{"formula": "TiZrCN", "sg": "R3m", "xc": "DFT-HSE06", "theoretical band gap [eV]": 0.00}
{"formula": "LiAg2La3O6 (lithium silver lanthanum oxide)", "sg": "No. 12", "xc": "DFT-PBEsol", "mean electron mass [electron masses]": 0.87}
{"formula": "Nb6Mn4CoPd intermetallic", "sg": "No. 139", "xc": "DFT-PBEsol", "elastic constant C13 [GPa]": 184.0, "elastic constant C33 [GPa]": 300.9, "elastic constant C44 [GPa]": 68.70, "largest spin moment on one atom [μB]": 1.096, "Poisson's ratio (Hill average)": 0.358, "longitudinal speed of sound in a polycrystal [km/s]": 5.883}
{"formula": "CaS3 (calcium sulfide)", "sg": "No. 41", "xc": "DFT-r2SCAN", "energy of formation [eV per atom]": -1.16}
{"formula": "RbKAlF5", "sg": "Pmmm", "case": "+1.5% shear strain between [010] and [100]", "xc": "DFT-PBEsol", "static permittivity": 5.9}
{"formula": "InTaF6 (indium tantalum fluoride)", "sg": "No. 225", "xc": "DFT-PBEsol", "static permittivity": 7.9}
{"formula": "Zr2Ir3In2", "sg": "R-3m", "xc": "DFT-HSE06", "energy of formation [eV per atom]": -0.80}
{"formula": "MnGa4 intermetallic", "sg": "No. 229", "case": "at a pressure of 8 GPa", "xc": "MACE-MPA-0 (machine-learned potential)", "highest zone-centre vibration of the computed cell [cm⁻¹]": 308.1}
{"formula": "IrAlF6 (iridium aluminum fluoride)", "sg": "No. 148", "xc": "HISS", "theoretical band gap [eV]": 5.80}
{"formula": "RbKH2 (rubidium potassium hydride)", "sg": "No. 160", "xc": "LMBJ", "theoretical band gap [eV]": 6.00}
{"formula": "Ca2Au", "sg": "Cmce", "case": "+1% uniaxial strain along [100]", "xc": "DFT (LDA)", "density of states within about 0.2 eV of the Fermi level [states/eV per atom]": 0.802}
{"formula": "LiAu2Si (lithium gold silicide)", "sg": "No. 225", "xc": "PET-OMat-S (machine-learned potential)", "lowest optical phonon at the zone centre (negative if imaginary) [cm⁻¹]": 68.50}